Computed values

## K8MnGa4Al3O16(OH)4 in P1
DFT-r2SCAN results
formation energy from the elements: -2.04 eV atom⁻¹

## CoRhBi2 in P-3m1
r2SCAN+rVV10 results
net magnetization: 0.42 μB/atom

## intermetallic Ru3Au5 in P3m1
DFT-r2SCAN results
computed energy gap: 0.00 eV

## ZrReSi (zirconium rhenium silicide) in Pnma
DFT-r2SCAN results
formation energy from the elements: -0.70 eV atom⁻¹

## (21-30) intermetallic MoAl5 surface in P6322
DFT-r2SCAN results
surface formation energy: 1.66 J/m2

## RbNaCoMnSe3 in C2/m
DFT-HSE06 results
computed direct band gap: 2.70 eV
ρ_calc: 3.85 g/cm3

## Ga2HfO5 in C2/c
DFT-r2SCAN results
computed direct band gap: 3.94 eV

## Ba5Pb2Te4 (barium lead telluride) in R-3m
r2SCAN with spin-orbit coupling results
r2SCAN+SOC band gap: 0.29 eV

## K8Pb2O7(O2) in P1, (1 0 -1)-oriented surface
DFT-r2SCAN results
surface formation energy: 0.37 J/m2

## intermetallic Fe4Os3Ir9 in Pm-3n
DFT-r2SCAN results
largest atom-resolved magnetic moment: 3.05 μB
saturation magnetization: 0.00 T
abs(P(EF)): 0.00 %
min(E_non-FM) − EFM: -86 meV per magnetic atom

## V2MoSe6 (vanadium molybdenum selenide) in P-3m1
r2SCAN+rVV10 results
formation energy from the elements: -0.82 eV atom⁻¹

## Ca2CoO4 (calcium cobalt oxide) in Fddd
DFT-r2SCAN results
K0: 97 GPa